Computed values

We ran HISS on the (0001) surface of Hg [P63/mmc] (13.3 Å film) and found that its theoretical band gap is 0.00 eV. In experiments on bulk Hg (solid), the band gap is 0 eV (a metal, no gap).